DFT results

We ran r2SCAN+U on V3TlO8 (P21/m) and found that its density is 4.91 g/cm³ and its energy above competing phases is -4 meV/atom. We ran r2SCAN on Ca6Sn2NH (Fm-3m) and found that its density is 3.46 g/cm³, its energy above competing phases is -55 meV/atom and its cohesive energy is 3.54 eV/atom.